| Formula | Theory | Result |
|---|---|---|
| F-43m GaN(110) on P63/mmc InGaO3(10-12) | r2SCAN+rVV10 | work of separation per unit area 2.36 J m⁻²; shortest nearest-neighbor distance across the interface 1.86 Å; interfacial dipole shift -1.12 eV |
| Ir(001)/RuO2(100) interface | r2SCAN+rVV10 | interface separation energy 2.87 J m⁻²; work of adhesion W_ad (at most 2γ_metal) 2.87 J m⁻²; contact angle 101 deg; interfacial spacing d 1.47 Å |